Relaxed structures from a DFT study of O on C's site at the Lomer edge dislocation in C (Fd-3m)

They can include metastable forms and reference structures, such as a clean host or a free molecule. Learned potentials proposed many of the starting structures, and made any amorphous part.

The defect in the dipole's cell (C559O), relaxed in r2SCAN:
560
Lattice="12.608 -12.6352 -1.2587 12.6073 12.6352 1.2585 0 0 10.0687" pbc="T T T"
C 12.616 -11.268 0.001
C 13.984 -10.378 0
C 11.48 -10.326 0.005
C 12.909 -7.664 0
C 15.444 -7.69 0
C 7.975 -7.569 0
C 10.436 -7.631 0
C 11.686 -6.757 0
C 14.189 -6.77 0
C 16.748 -6.789 0
C 6.722 -6.736 0
C 9.222 -6.741 0
C 5.482 -4.232 0
C 7.962 -4.232 0
C 10.395 -4.133 0
C 12.859 -4.07 0
C 15.404 -4.031 -0.002
C 18.007 -4.006 0.001
C 20.652 -4.006 0.001
C 6.722 -3.434 0
C 4.312 -3.305 0
C 9.132 -3.305 0
C 11.551 -3.19 0
C 14.05 -3.145 -0.001
C 16.632 -3.08 -0.004
C 19.329 -3.114 -0.018
C 22.027 -3.08 -0.004
C 5.923 -0.849 0
C 7.52 -0.849 0
C 0.994 -0.469 0
C 3.501 -0.545 0
C 9.943 -0.545 0
C 12.449 -0.469 0
C 14.97 -0.411 0.003
C 23.689 -0.411 0.003
C 17.532 -0.274 -0.002
C 21.127 -0.274 -0.002
C 19.33 -2.08 1.2
C 17.747 -1.183 1.236
C 20.912 -1.183 1.236
C 12.472 -12.157 1.259
C 14.068 -9.483 1.259
C 11.565 -9.437 1.26
C 12.87 -8.56 1.259
C 15.412 -8.602 1.259
C 10.401 -8.501 1.259
C 6.722 -5.901 1.258
C 9.222 -5.894 1.258
C 11.684 -5.875 1.258
C 14.188 -5.861 1.258
C 16.747 -5.86 1.26
C 19.33 -5.858 1.259
C 5.469 -5.067 1.258
C 7.974 -5.067 1.258
C 10.433 -5.003 1.258
C 12.904 -4.966 1.258
C 15.441 -4.945 1.258
C 18.024 -4.921 1.261
C 6.722 -2.626 1.258
C 4.378 -2.439 1.258
C 9.065 -2.439 1.258
C 11.462 -2.297 1.258
C 13.968 -2.251 1.258
C 16.57 -2.183 1.254
C 22.089 -2.183 1.254
C 5.637 -1.676 1.258
C 7.806 -1.676 1.258
C 3.318 -1.433 1.258
C 10.125 -1.433 1.258
C 12.596 -1.357 1.259
C 15.124 -1.303 1.258
C 23.535 -1.303 1.258
C 5.169 1.188 1.258
C 8.274 1.188 1.258
C 2.538 1.312 1.259
C 10.905 1.312 1.259
C 13.436 1.368 1.26
C 15.9 1.452 1.264
C 22.759 1.452 1.264
C 18.241 1.673 1.254
C 20.417 1.673 1.254
C 6.721 2.072 1.258
C 3.976 2.184 1.258
C 9.467 2.184 1.258
C 12.067 2.257 1.259
C 14.572 2.309 1.263
C 16.979 2.441 1.258
C 21.68 2.441 1.258
C 19.329 2.622 1.256
C 5.425 4.899 1.259
C 8.018 4.899 1.259
C 10.607 4.945 1.259
C 13.142 4.971 1.259
C 15.615 5.005 1.259
C 18.076 5.066 1.258
C 6.722 5.837 1.259
C 9.303 5.847 1.259
C 11.862 5.865 1.258
C 14.365 5.878 1.258
C 16.829 5.894 1.258
C 15.656 8.503 1.258
C 10.647 8.604 1.257
C 13.192 8.565 1.259
C 14.5 9.446 1.258
C 12.001 9.49 1.258
C 12.611 -11.27 2.516
C 13.983 -10.379 2.517
C 11.474 -10.332 2.517
C 12.91 -7.663 2.517
C 15.445 -7.689 2.517
C 7.975 -7.57 2.517
C 10.435 -7.631 2.517
C 11.686 -6.757 2.517
C 14.189 -6.769 2.517
C 16.75 -6.785 2.518
C 6.722 -6.736 2.517
C 9.222 -6.741 2.517
C 5.482 -4.232 2.517
C 7.962 -4.232 2.517
C 10.396 -4.132 2.517
C 12.863 -4.069 2.517
C 15.408 -4.032 2.516
C 18.014 -3.973 2.512
C 20.645 -3.974 2.512
C 6.722 -3.434 2.517
C 4.311 -3.305 2.517
C 9.133 -3.305 2.517
C 11.554 -3.19 2.517
C 14.059 -3.147 2.517
C 16.644 -3.087 2.514
C 22.015 -3.087 2.514
C 19.33 -3.002 2.497
C 5.923 -0.849 2.517
C 7.521 -0.849 2.517
C 0.986 -0.471 2.517
C 3.498 -0.546 2.517
C 9.946 -0.546 2.517
C 12.457 -0.471 2.517
C 14.99 -0.421 2.517
C 23.669 -0.421 2.517
C 17.603 -0.314 2.511
C 21.056 -0.314 2.511
C 5.001 0.311 2.517
C 8.443 0.311 2.517
C 2.396 0.427 2.517
C 11.047 0.427 2.517
C 13.579 0.478 2.517
C 16.09 0.553 2.517
C 22.569 0.553 2.517
C 18.528 0.845 2.513
C 20.131 0.845 2.513
C 6.721 2.996 2.517
C 4.042 3.088 2.517
C 9.401 3.088 2.517
C 11.983 3.152 2.517
C 14.486 3.198 2.519
C 16.916 3.305 2.517
C 21.743 3.305 2.517
C 19.329 3.43 2.516
C 5.409 3.968 2.517
C 8.034 3.968 2.517
C 10.639 4.033 2.517
C 13.181 4.076 2.518
C 15.651 4.135 2.517
C 18.088 4.23 2.517
C 20.57 4.23 2.517
C 16.829 6.741 2.517
C 9.304 6.775 2.519
C 11.863 6.774 2.517
C 14.367 6.76 2.517
C 15.618 7.633 2.517
C 8.027 7.714 2.519
C 10.61 7.69 2.517
C 13.147 7.669 2.517
C 14.589 10.338 2.517
C 12.083 10.384 2.517
C 13.455 11.278 2.517
C 12.472 -12.157 3.774
C 14.068 -9.483 3.775
C 11.565 -9.437 3.773
C 12.87 -8.56 3.774
C 15.412 -8.602 3.775
C 10.401 -8.501 3.774
C 6.722 -5.901 3.775
C 9.222 -5.894 3.775
C 11.685 -5.875 3.775
C 14.189 -5.861 3.775
C 16.75 -5.853 3.775
C 19.33 -5.848 3.775
C 5.469 -5.067 3.775
C 7.974 -5.067 3.775
C 10.434 -5.003 3.775
C 12.906 -4.966 3.775
C 15.443 -4.944 3.775
C 18.034 -4.904 3.775
C 6.722 -2.626 3.775
C 4.377 -2.439 3.775
C 9.066 -2.439 3.775
C 11.464 -2.297 3.775
C 13.974 -2.252 3.775
C 16.58 -2.184 3.775
C 22.079 -2.184 3.775
C 19.33 -2.071 3.775
C 5.637 -1.676 3.775
C 7.807 -1.676 3.775
C 3.316 -1.434 3.775
C 10.127 -1.433 3.775
C 12.599 -1.358 3.775
C 15.133 -1.306 3.775
C 23.525 -1.306 3.775
C 17.771 -1.189 3.775
C 20.888 -1.189 3.775
C 5.169 1.188 3.775
C 8.275 1.188 3.775
C 2.536 1.311 3.775
C 10.907 1.311 3.775
C 13.44 1.365 3.775
C 15.915 1.437 3.775
C 22.744 1.438 3.775
C 18.242 1.671 3.775
C 20.417 1.671 3.775
C 6.721 2.072 3.775
C 3.976 2.184 3.775
C 9.467 2.184 3.775
C 12.068 2.257 3.775
C 14.577 2.303 3.775
C 16.982 2.438 3.775
C 21.677 2.438 3.775
C 19.329 2.62 3.775
C 5.426 4.902 3.776
C 8.017 4.902 3.776
C 10.606 4.946 3.776
C 13.141 4.972 3.775
C 15.616 5.004 3.775
C 18.076 5.066 3.775
C 6.722 5.843 3.776
C 9.301 5.85 3.777
C 11.861 5.866 3.775
C 14.365 5.878 3.775
C 16.829 5.894 3.775
C 15.654 8.503 3.775
C 10.643 8.603 3.775
C 13.188 8.566 3.775
C 14.496 9.445 3.775
C 11.992 9.489 3.775
C 12.616 -11.268 5.032
C 13.984 -10.378 5.033
C 11.48 -10.326 5.029
C 12.91 -7.664 5.033
C 15.445 -7.689 5.033
C 7.975 -7.569 5.033
C 10.436 -7.631 5.033
C 11.686 -6.757 5.033
C 14.189 -6.769 5.033
C 16.749 -6.785 5.032
C 6.722 -6.736 5.033
C 9.222 -6.741 5.033
C 5.482 -4.232 5.034
C 7.962 -4.232 5.034
C 10.397 -4.133 5.033
C 12.862 -4.07 5.033
C 15.408 -4.032 5.034
C 18.014 -3.973 5.038
C 20.645 -3.974 5.038
C 6.722 -3.434 5.034
C 4.311 -3.305 5.034
C 9.133 -3.305 5.034
C 11.554 -3.19 5.033
C 14.059 -3.147 5.034
C 16.644 -3.087 5.036
C 22.015 -3.087 5.036
C 5.923 -0.849 5.034
C 7.521 -0.849 5.034
C 0.986 -0.471 5.033
C 3.498 -0.546 5.034
C 9.946 -0.546 5.034
C 12.457 -0.471 5.033
C 14.99 -0.421 5.033
C 23.669 -0.421 5.033
C 17.603 -0.314 5.04
C 21.055 -0.314 5.039
C 5.001 0.311 5.034
C 8.443 0.311 5.034
C 2.396 0.427 5.033
C 11.047 0.427 5.033
C 13.579 0.478 5.033
C 16.09 0.553 5.033
C 22.569 0.553 5.033
C 18.528 0.845 5.037
C 20.131 0.845 5.037
C 6.721 2.997 5.034
C 4.042 3.089 5.034
C 9.401 3.088 5.034
C 11.984 3.152 5.033
C 14.486 3.198 5.032
C 16.916 3.305 5.033
C 21.743 3.305 5.033
C 19.329 3.43 5.034
C 5.409 3.969 5.034
C 8.034 3.969 5.034
C 10.639 4.034 5.033
C 13.181 4.076 5.032
C 15.651 4.134 5.033
C 18.088 4.23 5.033
C 20.57 4.23 5.033
C 16.829 6.741 5.033
C 9.3 6.782 5.034
C 11.862 6.774 5.034
C 14.366 6.761 5.034
C 15.617 7.633 5.034
C 8.017 7.731 5.034
C 10.608 7.691 5.034
C 13.145 7.669 5.034
C 14.587 10.338 5.034
C 12.077 10.383 5.034
C 13.451 11.277 5.034
C 19.33 -3.002 5.053
C 12.48 -12.155 6.29
C 14.068 -9.483 6.292
C 11.566 -9.437 6.291
C 12.87 -8.56 6.292
C 15.412 -8.602 6.291
C 10.402 -8.5 6.292
C 6.722 -5.901 6.292
C 9.222 -5.894 6.292
C 11.684 -5.875 6.292
C 14.187 -5.862 6.292
C 16.747 -5.86 6.29
C 19.329 -5.858 6.291
C 5.469 -5.067 6.292
C 7.974 -5.067 6.292
C 10.433 -5.003 6.292
C 12.904 -4.967 6.292
C 15.441 -4.945 6.292
C 18.024 -4.921 6.289
C 6.722 -2.626 6.292
C 4.378 -2.439 6.292
C 9.065 -2.439 6.292
C 11.462 -2.297 6.292
C 13.968 -2.251 6.292
C 16.57 -2.183 6.296
C 22.089 -2.183 6.296
C 5.637 -1.676 6.292
C 7.806 -1.676 6.292
C 3.318 -1.433 6.292
C 10.125 -1.433 6.292
C 12.596 -1.357 6.292
C 15.124 -1.303 6.292
C 23.535 -1.303 6.292
C 17.747 -1.183 6.314
C 20.912 -1.183 6.314
C 5.169 1.188 6.292
C 8.274 1.188 6.292
C 2.538 1.312 6.292
C 10.906 1.312 6.292
C 13.436 1.368 6.29
C 15.9 1.452 6.286
C 22.759 1.452 6.286
C 18.241 1.673 6.296
C 20.417 1.673 6.296
C 6.721 2.072 6.292
C 3.976 2.184 6.292
C 9.467 2.184 6.292
C 12.067 2.257 6.291
C 14.572 2.309 6.287
C 16.979 2.441 6.292
C 21.68 2.441 6.292
C 19.329 2.622 6.294
C 5.426 4.902 6.291
C 8.017 4.902 6.291
C 10.606 4.946 6.291
C 13.141 4.971 6.292
C 15.615 5.005 6.292
C 18.076 5.066 6.292
C 6.721 5.843 6.291
C 9.302 5.85 6.291
C 11.862 5.866 6.292
C 14.365 5.878 6.292
C 16.829 5.894 6.292
C 15.654 8.503 6.292
C 10.643 8.603 6.293
C 13.188 8.566 6.292
C 14.496 9.445 6.292
C 11.992 9.489 6.292
C 19.33 -2.08 6.35
C 16.748 -6.789 7.55
C 18.007 -4.006 7.549
C 20.652 -4.006 7.549
C 12.449 -0.469 7.55
C 14.97 -0.411 7.547
C 23.689 -0.411 7.547
C 13.572 0.48 7.549
C 16.061 0.579 7.534
C 22.597 0.579 7.534
C 14.486 3.199 7.549
C 9.304 6.775 7.548
C 8.027 7.714 7.548
C 12.616 -11.268 7.551
C 13.985 -10.378 7.551
C 11.48 -10.326 7.551
C 12.91 -7.664 7.551
C 15.444 -7.69 7.55
C 7.975 -7.569 7.551
C 10.436 -7.63 7.551
C 11.686 -6.757 7.551
C 14.189 -6.77 7.551
C 6.722 -6.735 7.551
C 9.223 -6.741 7.551
C 5.482 -4.232 7.551
C 7.962 -4.232 7.551
C 10.395 -4.133 7.55
C 12.859 -4.07 7.55
C 15.404 -4.032 7.552
C 6.722 -3.434 7.551
C 4.312 -3.305 7.551
C 9.132 -3.305 7.551
C 11.551 -3.19 7.55
C 14.05 -3.145 7.551
C 16.632 -3.08 7.554
C 19.329 -3.114 7.568
C 22.027 -3.08 7.554
C 5.923 -0.849 7.551
C 7.52 -0.849 7.551
C 0.994 -0.469 7.55
C 3.5 -0.545 7.551
C 9.943 -0.545 7.551
C 17.532 -0.273 7.552
C 21.127 -0.274 7.552
C 5.001 0.311 7.551
C 8.442 0.311 7.551
C 2.398 0.427 7.55
C 11.045 0.427 7.55
C 18.516 0.845 7.559
C 20.142 0.845 7.558
C 6.721 2.996 7.55
C 4.042 3.088 7.55
C 9.401 3.088 7.55
C 11.983 3.152 7.55
C 16.914 3.307 7.55
C 21.744 3.307 7.55
C 19.329 3.433 7.551
C 5.409 3.968 7.55
C 8.034 3.968 7.55
C 10.639 4.033 7.55
C 13.181 4.076 7.55
C 15.65 4.136 7.55
C 18.088 4.232 7.55
C 20.571 4.232 7.55
C 16.829 6.741 7.55
C 11.864 6.773 7.551
C 14.367 6.76 7.55
C 15.618 7.632 7.55
C 10.61 7.69 7.551
C 13.147 7.669 7.55
C 14.589 10.338 7.55
C 12.083 10.384 7.55
C 13.455 11.278 7.55
C 12.48 -12.155 8.811
C 14.068 -9.483 8.81
C 11.566 -9.437 8.811
C 12.87 -8.56 8.81
C 15.412 -8.602 8.81
C 10.401 -8.499 8.81
C 6.722 -5.901 8.81
C 9.222 -5.894 8.81
C 11.684 -5.875 8.81
C 14.187 -5.862 8.809
C 16.746 -5.864 8.809
C 19.33 -5.867 8.809
C 5.469 -5.067 8.81
C 7.974 -5.067 8.81
C 10.433 -5.003 8.81
C 12.904 -4.966 8.809
C 15.44 -4.946 8.809
C 18.023 -4.933 8.809
C 6.722 -2.626 8.809
C 4.38 -2.439 8.81
C 9.064 -2.439 8.809
O 19.329 -2.393 8.809
C 11.454 -2.296 8.809
C 13.942 -2.247 8.809
C 16.507 -2.16 8.809
C 22.152 -2.16 8.809
C 5.638 -1.676 8.809
C 7.806 -1.676 8.809
C 3.321 -1.433 8.81
C 10.122 -1.433 8.809
C 12.584 -1.357 8.809
C 15.081 -1.302 8.809
C 23.578 -1.302 8.809
C 17.452 -1.031 8.809
C 21.207 -1.031 8.809
C 5.169 1.188 8.809
C 8.274 1.188 8.809
C 2.538 1.312 8.809
C 10.905 1.312 8.809
C 13.435 1.368 8.809
C 15.901 1.453 8.809
C 22.758 1.453 8.809
C 18.241 1.678 8.809
C 20.418 1.678 8.809
C 6.721 2.071 8.809
C 3.977 2.184 8.809
C 9.466 2.184 8.809
C 12.066 2.257 8.809
C 14.572 2.309 8.809
C 16.978 2.443 8.809
C 21.681 2.443 8.809
C 19.329 2.626 8.809
C 5.425 4.899 8.809
C 8.018 4.899 8.809
C 10.607 4.945 8.809
C 13.141 4.971 8.809
C 15.615 5.005 8.809
C 18.076 5.067 8.809
C 6.721 5.836 8.808
C 9.303 5.847 8.808
C 11.862 5.865 8.809
C 14.365 5.878 8.809
C 16.828 5.894 8.809
C 15.656 8.502 8.809
C 10.647 8.604 8.81
C 13.192 8.565 8.809
C 14.5 9.445 8.809
C 12.001 9.49 8.809
C 5.001 0.311 10.068
C 8.442 0.311 10.068
C 2.398 0.427 10.069
C 11.045 0.427 10.069
C 13.571 0.48 10.07
C 16.061 0.579 10.085
C 22.597 0.579 10.085
C 18.516 0.845 10.06
C 20.142 0.845 10.06
C 6.721 2.995 10.068
C 4.042 3.088 10.068
C 9.401 3.088 10.068
C 11.983 3.152 10.068
C 14.486 3.199 10.069
C 16.914 3.307 10.068
C 21.744 3.307 10.068
C 19.329 3.433 10.068
C 5.408 3.967 10.068
C 8.034 3.967 10.068
C 10.639 4.033 10.068
C 13.181 4.076 10.069
C 15.65 4.136 10.069
C 18.088 4.232 10.068
C 20.571 4.232 10.068
C 16.829 6.741 10.068
C 9.305 6.771 10.068
C 11.864 6.773 10.068
C 14.367 6.76 10.068
C 15.618 7.633 10.068
C 8.028 7.702 10.068
C 10.611 7.689 10.068
C 13.147 7.669 10.068
C 14.597 10.339 10.068
C 12.109 10.388 10.068
C 13.467 11.278 10.068
